First-principles data

When the SiFN(CH3)2 adsorbate on a Mo/Si-terminated (110) slab of tetragonal MoSi2 is calculated with optB88-vdW//rev-vdW-DF2 (remark: the same calculation in rev-vdW-DF2 missed its lab check), the formation energy with respect to gaseous CH4, NH3, SiH4, HF and H2 is -1.12 eV.
We ran PBE0-D3(BJ)/SMD//B3LYP-D4 with no outer waters on the aqueous conversion of [WO2(C6H4NO2)(OH)2]⁻ (distorted octahedral, singlet, ligand bound by 1 carboxyl O and 1 ring N) to [WO3(C6H4NO2)(H2O)]⁻ (octahedral, singlet, ligand bound by 1 carboxyl O and 1 ring N) (balanced by liquid water; ligand, in any protonation state: picolinate) (remark: not checked against measurements) and found that its standard Gibbs energy change at 25 °C is 11.7 kJ/mol.